Computed values

formula	system	functional	remark	result
near-interface V_O in a SiO2/Si3N4 stack	interface 1, depth 1.5 Å into a-SiO2, 2 silicon neighbors	HSE06	one site in one model; a metastable level; the carrier is trapped on other atoms nearby; not converged with the cell's size; this method missed its lab check; includes rebonding	vertical level above valence band of amorphous Si3N4 (charge +2 to +1) 4.19 eV; relaxation energy after the vertical transition (charge +2 to +1) 3.12 eV; mass-weighted displacement ΔQ between the charge states (+2/+1) 7.1 amu^½ Å
an N vacancy near the interface of amorphous Al2O3 on amorphous Si3N4	0.2 Å into the amorphous Si3N4 from interface 2, at a site bonded to 2 Al + 2 Si	HSE06	one site in one model; a metastable level; this method missed its lab check; includes rebonding	vertical level above valence band of amorphous Si3N4 (charge +1 to 0) 3.48 eV; relaxation energy after the vertical transition (charge +1 to 0) 1.83 eV; vertical level above valence band of amorphous Si3N4 (charge 0 to +1) 0.35 eV; relaxation energy after the vertical transition (charge 0 to +1) 1.29 eV; mass-weighted displacement ΔQ between the charge states (+1/0) 5.0 amu^½ Å